First-principles data

Task: estimate the DFT (r2SCAN) result for CsRbO (No. 62).
Answer: cell volume per atom 26.1 Å³/atom

Task: estimate the r2SCAN+U result for KMn₄NCl₆ (No. 6).
Answer: maximum local magnetic moment 3.91 μB, magnetization 0.00 T and energy gain of the FM state over the most stable alternative spin configuration -125 meV per magnetic atom

Q: What does r2SCAN+rVV10 give for Rb₂Mg(CO₃)₂ (No. 166)?
A: The B_0 is 63 GPa.

Q: What does r2SCAN+U give for Y₂CoTiO₆ (No. 14)?
A: The maximum local magnetic moment is 2.52 μB, the magnetization is 0.00 T and the energy gain of the FM state over the most stable alternative spin configuration is -73 meV per magnetic atom.